DFT results

1. gaseous HfCp2(OH)2⁺, doublet, cation of: bis(cyclopentadienyl)dihydroxohafnium: ωB97X-D3(BJ) O-Hf-O angle 102 degrees
2. gaseous HfCp2(OH)2, name: bis(cyclopentadienyl)dihydroxohafnium: ωB97X-D3(BJ) O-Hf-O angle 102 degrees